Calculated properties

At the DFT (r2SCAN) level, a N atom occupying a Se lattice site (N_Se) in 2H-tungsten diselenide (2H polytype, at the measured lattice, charge -1, atom: Se with 3 W at 2.54 Å and 1 N at 2.85 Å, 2.9 Å from the defect) shows a QTAIM atomic charge of Se in the ground state of -0.54 e and a Δq_Bader(Se) relative to the pristine bulk of 0.01 e.